We ran GGA-PBEsol on tetragonal WO3 [P4/ncc] (+0.75% uniaxial strain along [001]) (remark: doubtful: the reference from which the result counts may be unsound) and found that its mean transverse strain is -1.367 %. When trigonal Al1 As1 B5 P5 [P3m1] (uniaxial strain ε = -1.5% along [11-20]) is calculated with r²SCAN, the mean transverse strain is 0.165 %.